Within r2SCAN+rVV10, ordered RbFe2Se1.5S1.5 [Pm] is found to have a largest atomic moment of 3.12 μB, a magnetisation of 0.00 T and a lead of parallel spins over the best other order of -542 meV per magnetic atom. SrFeO4 (strontium ferrate(VI)) [Pnma] was studied in r2SCAN+U, where its largest atomic moment equals 1.43 μB, its magnetisation equals 0.00 T and its lead of parallel spins over the best other order equals -9 meV per magnetic atom.